Computed values

Task: estimate the r²SCAN+U result for Ba3La2Cr2Ti3O15 [Cmmm].
Answer: mean Bader basin volume V_Bader of Ba 20.1 Å³, mean Bader basin volume V_Bader of La 17.7 Å³, mean Bader basin volume V_Bader of Cr 7.3 Å³, mean Bader basin volume V_Bader of Ti 6.8 Å³ and mean Bader basin volume V_Bader of O 11.8 Å³

Q: What does r²SCAN give for Ga2Au2AgMgY3 [Amm2, #38]?
A: The ωp is 3.78 eV, the rms Fermi velocity ⟨v_F²⟩^(1/2) is 4.86 ×10⁵ m/s, the bulk resistivity × electron mean free path is 18.1 ×10⁻¹⁶ Ω m², the minimum plasma frequency is 2.52 eV, the maximum plasma energy ħω_p is 5.37 eV and the resistivity × MFP along the best axis is 9.06 ×10⁻¹⁶ Ω m².